Calculated properties

| formula | system | method | lowest Hirshfeld spin population on one ethoxo ligand | highest Hirshfeld spin population on one ethoxo ligand |
|---|---|---|---|---|
| gaseous V(OH)(OEt)3 | name: triethoxo(hydroxo)vanadium | ωB97X-D3(BJ) | 0.00 | 0.03 |